Simulation summary

| Crystal | Symmetry | Method | Remark | ΔH_f [eV/atom] |
|---|---|---|---|---|
| hexagonal Ga1 Pt2 Si1 Zn4 | P-6m2 | HSE06 | doubtful: it includes the strain energy of another functional's geometry | -0.50 |
| tetragonal Co1 La1 Ru1 Si2 | I-4m2 | TPSS | doubtful: it includes the strain energy of another functional's geometry | -0.78 |